DFT results

When AuPdSb2 in P-3m1 is calculated with r2SCAN, the formation energy is -0.23 eV per atom. We ran r²SCAN+rVV10 on Ti2Si2N5 in R-3m and found that its formation energy is -1.54 eV per atom. We ran r2SCAN on MgPtSn in P63mc and found that its formation energy is -0.59 eV per atom. When CdGa8K3 in I-4m2 is calculated with r2SCAN, the formation energy is -0.18 eV per atom. We ran r2SCAN on HBO2 in P1 and found that its formation energy is -1.98 eV per atom. Measurements on HBO2 (phase not stated) find a formation enthalpy of -804.6 kJ/mol (298 K). When In4Sn in R-3m is calculated with r²SCAN+rVV10, the formation energy is 0.04 eV per atom. When LiTi2Al5 in I4/mmm is calculated with r2SCAN, the formation energy is -0.37 eV per atom. We ran r2SCAN on Be2CuTe4Tl in I-42m and found that its formation energy is -0.27 eV per atom. When K4Ba5W7O28 in P-4 is calculated with r2SCAN, the formation energy is -2.69 eV per atom. When BiC2FO4 in C2/m is calculated with r2SCAN, the formation energy is -1.44 eV per atom. We ran r2SCAN on LiPt in P-6m2 and found that its formation energy is -0.64 eV per atom. When Cs2InCl4 in C2/m is calculated with r²SCAN+rVV10, the formation energy is -1.92 eV per atom. When K2TiO3 (potassium metatitanate) in Cmcm is calculated with HSE06, the formation energy is -2.50 eV per atom. Experimentally, it has a formation enthalpy of -1610 kJ/mol. When B4MnMo2 in Immm is calculated with r2SCAN, the formation energy is -0.38 eV per atom. When Li2Si7O15 in Aem2 is calculated with r²SCAN+rVV10, the formation energy is -2.96 eV per atom. We ran r2SCAN on BiHLa4O9S3 in Pc and found that its formation energy is -2.60 eV per atom.